{"compound": "fcc Ir asymmetric Σ75 grain boundary (3 -4 0)/(2 -11 10) (52.2°) with interstitial O", "system": "MLFF-screened site, rank 94 out of 132 counting from the most stable, areal solute concentration 0.9 atoms/nm²", "method": "DFT (PBEsol)", "remark": "not checked against measurements; the solute changed the boundary's structure", "solute segregation energy with respect to the most stable solute site in bulk Ir (negative for attraction) [eV]": -0.93}
{"compound": "interphase-boundary diffusion of S along coincidence-matched Ir(111)/N-terminated WC-prototype TaN(0001)", "system": "near-coincidence 16:13 cell, rotated through 13.9°, TaN layer under 2.7% and 2.7% in-plane strain", "method": "DFT (PBEsol)", "remark": "the same calculation in r2SCAN missed its lab check; an idealized interface", "ΔE_seg (reference: most stable solute site in bulk Ir, negative = segregation favored) [eV]": -2.48}
{"compound": "Zn diffusion along the coincidence interface of Ir(111) with Ti-terminated TiN(111)", "system": "matched at 16:13 surface cells, rotated by 13.9°, TiN strained by 0.8% and 0.8%", "method": "DFT (PBEsol)", "remark": "the same calculation in r2SCAN missed its lab check; an idealized interface; metastable, as the host can rebuild around the defect", "ΔE_seg (reference: most stable solute site in bulk Ir, negative = segregation favored) [eV]": -0.18}